loss of one H atom from adsorbed SiHF<sub>2</sub> to the Co/Si-terminated CoSi<sub>2</sub>(110) surface, leaving SiF<sub>2</sub>* and H* by rev-vdW-DF2 (remark: not checked against measurements) => ΔE of reaction with adsorbates at infinite separation 0.06 eV
amorphous TiO<sub>2</sub> surface bearing 4.1 OH groups per nm², reaction O-H* + Hf(OtBu)4 → O-Hf(OtBu)3* + tBuOH (Hf(OtBu)4 = tetrakis(tert-butoxo)hafnium), A = 1.46 nm² per cell by HSE06-D3(BJ)//r2SCAN+rVV10 (remark: not checked against measurements; one patch of a glass that a learned potential made; the path is probably at a poor site) => reaction energy with the products still adsorbed, referenced to the separated reactants -2.20 eV, reaction energy between isolated reactants and isolated products -1.45 eV, ΔE<sub>rxn</sub> (separated reactants → separated products, surface annealed) -1.56 eV, desorption energy of the gaseous by-product 0.75 eV
amorphous SiO2 with 4.1 OH per nm², reaction [C4H7O2]* + Mo(CO)6 → [C4H7O2]Mo(CO)5* + CO at a full inhibitor layer of butanoic acid (bound by nPrCOOH + OH* → C4H7O2* + H2O; 3.4 per nm²), less one molecule per cell,, 1.45 nm² cell by ωB97M-V//r2SCAN+rVV10 (remark: not checked against measurements; one patch of a glass that a learned potential made; the slab has a lower form) => reaction energy with the products still adsorbed, referenced to the separated reactants 0.23 eV, reaction energy between isolated reactants and isolated products 0.25 eV
decomposition of adsorbed SiH<sub>4</sub> to adsorbed SiH<sub>3</sub> and adsorbed H on silicon-terminated C54 TiSi<sub>2</sub>(111) with 10.3 preadsorbed chlorine atoms per square nanometer, in-plane cell area 1.36 nm² by RPBE//rev-vdW-DF2 (remark: not checked against measurements; the surface itself rearranges; the layer rearranges into a lower form than its reference; an adsorbed state may be short-lived; the layer has a lower arrangement that the search missed; may include a further rebuilding of the surface) => ΔE of reaction with adsorbates at infinite separation 0.88 eV
amorphous HfO<sub>2</sub> surface bearing 6.7 OH groups per nm², reaction [CH3O3S]* + HfCp(NMe2)3 → NMe2* + [CH3O3S]Hf(C5H5)(NMe2)2* (HfCp(NMe2)3 = (cyclopentadienyl)tris(dimethylamido)hafnium) at a full inhibitor layer of methanesulfonic acid (bound by MeSO3H + OH* → CH3SO3* + H2O; 4.2 per nm²), A = 1.19 nm² per cell by ωB97M-V//r2SCAN+rVV10 (remark: not checked against measurements; in the adsorbed product the ligand only bridges to the surface; one patch of a glass that a learned potential made; other bonds change too) => reaction energy with the products still adsorbed, referenced to the separated reactants -0.52 eV
surface reaction MoO<sub>3</sub>_ads → MoO<sub>2</sub>_ads + O_ads on single-crystal Mo(321) by r2SCAN+rVV10//rev-vdW-DF2 (remark: this method puts whole depositions too far uphill) => ΔE of reaction with adsorbates at infinite separation -1.06 eV
borosilicate glass with four B to 15 Si (modelled as Si30B8O72), reaction Si-O + H2O → Si-OH + H-O of one molecule with one Si-O bond, lowest found in a search over such bonds by r2SCAN on r2SCAN+rVV10 geometries (remark: the same calculation in r2SCAN+rVV10 missed its lab check on reaction energies; the glass is a bond-switching model) => ΔE<sub>r</sub> with respect to the isolated gas molecule and the empty glass host (exothermic if < 0) -0.64 eV
surface reaction Mo(NH<sub>2</sub>)I<sub>2</sub>(ads) → Mo(HI)(NH)I(ads) on Mo/N-terminated β-Mo<sub>2</sub>N(001) by optB88-vdW//rev-vdW-DF2 (remark: this method puts whole depositions too far uphill; the program warned about an electronic state) => ΔE of reaction with adsorbates at infinite separation 2.20 eV
reaction Ti(NH2)CpCl* → Ti(NH2)(Cp)* + Cl* on N/Ti-terminated TiN(100) by RPBE//rev-vdW-DF2 (remark: this method puts whole depositions too far uphill) => ΔE of reaction with adsorbates at infinite separation 0.53 eV
bare Ru(0001), reaction RuCpEt(CO)2 → C9H9O2Ru* + H* (by C-H scission; RuCpEt(CO)2 = dicarbonyl(cyclopentadienyl)(ethyl)ruthenium) at a full inhibitor layer of bis(dimethylamino)dimethylsilane (bound by SiMe2(NMe2)2 → SiC6H17N2* + ½ H2; 1.9 per nm²), 1.57 nm² cell by rev-vdW-DF2//r2SCAN+rVV10 (remark: not checked against measurements; the inhibitors move aside, over an unknown barrier) => reaction energy with the products still adsorbed, referenced to the separated reactants -0.05 eV
dissociation of adsorbed CH<sub>2</sub>NH to adsorbed CH<sub>2</sub> and NH on N-terminated ε-TaN(10-11) by optB88-vdW//rev-vdW-DF2 (remark: not checked against measurements) => ΔE of reaction with adsorbates at infinite separation -0.76 eV
amorphous Si3N4 with 4.3 NH2 and 4.3 NH per nm², reaction Mo(cht)(CO)3 → Mo(cht)(CO)2* + CO (Mo(cht)(CO)3 = tricarbonyl(cycloheptatriene)molybdenum), 1.16 nm² cell by HSE06-D3(BJ)//r2SCAN+rVV10 (remark: not checked against measurements; its edge-sharing tetrahedra may be unusually reactive; one patch of a glass that a learned potential made; the slab has a lower form) => reaction energy with the products still adsorbed, referenced to the separated reactants -0.22 eV, reaction energy between isolated reactants and isolated products -0.03 eV, desorption energy of the gaseous by-product 0.19 eV
Ti(C<sub>2</sub>H<sub>4</sub>)Cl<sub>3</sub>* decomposition to TiCl<sub>3</sub>* + C<sub>2</sub>H<sub>4</sub>* on an Al-terminated γ-TiAl(110) slab by rev-vdW-DF2 (remark: this method puts whole depositions too far uphill) => ΔE of reaction with adsorbates at infinite separation 0.54 eV
clean SrO-terminated (001) surface of tetragonal SrTiO<sub>3</sub>, etch step HCl(g) → Cl (on 2 Sr) + H (on 1 O) (HCl splitting its H-Cl bond, starting over Sr and O), surface area of 1.21 nm² per cell by RPBE//r2SCAN+rVV10 (remark: not checked against measurements) => ΔE<sub>rxn</sub> (separated reactants → product) -2.27 eV
unpassivated Rh(111) surface, reaction ZnEt2 → ZnEt* + Et* (dissociative adsorption), A = 0.99 nm² per surface cell by r2SCAN+rVV10 (remark: not checked against measurements; r2SCAN+rVV10's magnetism here may be an artefact) => reaction energy ΔE, separated reactants → product -2.52 eV, reaction energy relative to the separated reactants, product at the best site found -2.62 eV
surface reaction CF<sub>3</sub>C(O)CC(CF)O_ads → CF<sub>2</sub>C(O)CC(CF)O_ads + F_ads on single-crystal Cu(111) by rev-vdW-DF2 (remark: not checked against measurements) => ΔE of reaction with adsorbates at infinite separation 0.55 eV